compound; system; theory; minimum H-Ni distance [angstrom]; minimum H-Al distance [angstrom]; dilation normal to the GB plane relative to the clean GB [angstrom]
interstitial H at the Σ7 (321)[-111] symmetric tilt grain boundary in CsCl-type NiAl; solute coverage of 3.26 nm⁻²; r2SCAN; 1.67; 1.98; 0.11